formula & symmetry & case & theory & result \\
\hline
Ti5O & C2/c & - & r²SCAN & ΔHf -1.0 eV/atom \\
intermetallic MnCoAl2 & I4/mmm & - & r²SCAN & modulus of rigidity (G) 84 GPa; Young's modulus (Y) 210 GPa \\
intermetallic Fe9Co2 & C2/m & - & r²SCAN & volume 12 Å³ per atom \\
CdSbS2Br & C2/m & temperature: 300 & PBEsol & κL along the c axis at 300 K from the phonon BTE with PBEsol 0.57 W m⁻¹ K⁻¹ \\
calcium cobalt nitride (CaCoN) & P4_2/mmc & - & Meep, on r2SCAN with the gap of HSE06 & ER of the wire-grid polarizer (WGP) at 193 nm 15.9 dB; wire-grid transmission for the passed polarisation at 193 nm 26 % \\
ZrP2O6F2 & P-3m1 & - & HSE06+D3 & magnetization M 0.0 Bohr magnetons per atom \\
intermetallic MgZr3 & Cmcm & - & r²SCAN & ΔHf 0.1 eV/atom \\
D019 Ti3Al & - & - & phonons alone in r2SCAN, at 300 K & r2SCAN electron mean free path at 300 K, including any spin-orbit correction 6.0 nm; r2SCAN electron-phonon resistivity at 300 K, SOC-corrected where applicable 50.97 uOhm cm \\
AgCd2GaS4 & Pmn21 & - & Boltzmann equation in r2SCAN & wave-like tunneling fraction of the lattice thermal conductivity at 300 K calculated with r2SCAN 5.36 %; highest-to-lowest directional ratio of lattice thermal conductivity κl at 300 K obtained by solving the BTE with r2SCAN force constants 1.12; r2SCAN BTE phonon thermal conductivity κph in the direction of poorest heat conduction at 300 K 1.81 W m⁻¹ K⁻¹; mean relative phonon linewidth at 300 K (r2SCAN) 2.2 %; κl,avg (300 K, phonon BTE, r2SCAN) 1.93 W m⁻¹ K⁻¹ \\
bismuth gallium sulfide (BiGa2S4) & P4/nnc & - & r²SCAN & modulus of rigidity (G) 20 GPa; Young's modulus (Y) 47 GPa \\
alpha-Zr(SO4)2 & - & - & r²SCAN & modulus of rigidity (G) 41 GPa; Young's modulus (Y) 106 GPa \\
chalcopyrite CdSnP2 & I-42d & (211) surface & r2SCAN+rVV10 & surface energy per unit area 0.9 J/m² \\
intermetallic LaPd2Al3 & P6/mmm & - & r²SCAN & B0 113 GPa \\
nickel rhodium sulfide (Ni2RhS4) & Imma & - & r2SCAN+rVV10 & D_calc 5.39 g/cc; E_compound − E_competing phases 2 meV per atom; E_coh per atom 4.55 eV/atom; electronic DOS g(EF) 0.49 per eV per atom \\
ordered Sr0.8Ca0.2Te & I4/m & - & r2SCAN+rVV10 & ΔHf -2.0 eV/atom \\
BiSbS3 & Pnma & wavelength: 520, thickness: 2000, diameter: 20, bias: 3, gap: HSE06, bands: semilocal & HSE06, with r2SCAN's spin-orbit correction & calculated absorber energy bandgap (Eg) in the photodiode 1.31 eV \\